First-principles data

Within rev-vdW-DF2, the Mo2N(001) slab (β phase, Mo/N termination) with Mo(CO)5 adsorbed is found to have a nearest surface N distance from adsorbate Mo of 2.15 Å, a shortest Mo-Mo bond length at the adsorbate/surface interface of 2.79 Å, a nearest surface Mo distance from adsorbate C of 2.11 Å, a nearest surface Mo distance from adsorbate O of 2.18 Å, a largest Mo-C bond length inside the adsorbate of 2.41 Å and a largest C-O bond length inside the adsorbate of 1.33 Å.